With MS-PBEl, we obtain for NbCsO3 (No. 160) a conduction-band effective mass of 1.67 m0.
Calculations on Ag4Sr3BaSe6 (No. 8) with r2SCAN yield a mh* (harmonic average over directions) of 0.450 m0 and a mixing energy relative to Ba2Ag2Se3 and Sr2Ag2Se3 in the C2/m structure of -6.989 meV/atom.
With r²SCAN+D3(BJ), we obtain for SnGe5P6 (Cm) (at 3 GPa) a cell volume per atom of 21.0 Å3/atom.
Calculations on WC-type ZrS with HISS yield a computed energy gap of 0.00 eV. Experiment gives ZrS (NaCl type, Fm-3m) a band gap of 0 eV (a metal, no gap).
Calculations on SnNiAuIn (No. 156) with r2SCAN yield a phonon contribution to the basal-plane electrical resistivity at 300 K of 6.958 micro-ohm cm, a phonon resistivity ρph parallel to c at T = 300 K of 19.48 micro-ohm cm, a dimensionless electron–phonon coupling λel-ph of 0.414 and an electronic MFP λe (T = 300 K) of 11.38 nm.
Calculations on ScInAl2N4 (R3m) (+1.5% biaxial strain in the (0001) plane, other dimensions held) with GAM yield an E(ε) − E(0) of 6.344 meV/atom and a mean in-plane normal stress in the tension-positive convention of 6.929 GPa.
Calculations on CsBa2TaO5 (Immm) (on the lattice of RbBa2TaO5) with PBEsol yield a static dielectric constant of 26.7.
Calculations on Nb2TiSi2 (No. 127) with SOGGA11 yield an electronic density of states near the Fermi level (within about 0.2 eV) of 0.293 states/eV per atom.
With HSE06, we obtain for Zr2MoAu (P4/mmm) a computed energy gap of 0.00 eV.
Calculations on SnCd3Se4 (No. 121) (+2% uniaxial strain along [100], other dimensions held) with r2SCAN yield a lowest zone-centre optic mode frequency (negative when imaginary) of 37.41 cm-1.
With PET-OMAD-S (machine-learned potential), we obtain for Sb4AlN5 (No. 160) (remark: without LO-TO splitting) an ω_max(Γ) of 748 cm-1.
Calculations on Cd3MgS3Se (No. 8) with PET-OMAD-S (machine-learned potential) yield a cell volume per atom of 25.0 Å3/atom.